Simulation summary

According to DFT-r2SCAN, Fr1 O8 Se2 Y1 (P-3, trigonal) has a nearest neighbours (Se–O) of 1.62 Å, a nearest neighbours (Y–O) of 2.24 Å and a nearest neighbours (Fr–O) of 3.32 Å.
At the r2SCAN+U level, the sodium strontium plutonium bromide Na2SrPuBr8 (P2/m, monoclinic) shows a nearest neighbours (Pu–Br) of 2.76 Å, a nearest neighbours (Na–Br) of 2.85 Å and a nearest neighbours (Sr–Br) of 2.93 Å.
At the DFT-r2SCAN level, the magnesium nickel ruthenium antimonide Mg2NiRuSb2 (Ibam, orthorhombic) shows a nearest neighbours (Ni–Sb) of 2.63 Å, a nearest neighbours (Ru–Sb) of 2.67 Å and a nearest neighbours (Mg–Ru) of 2.75 Å.
At the r2SCAN+U level, Cu1 Ge4 Lu2 O12 (P-1, triclinic) shows a nearest neighbours (Ge–O) of 1.73 Å, a nearest neighbours (Cu–O) of 1.96 Å and a nearest neighbours (Lu–O) of 2.20 Å.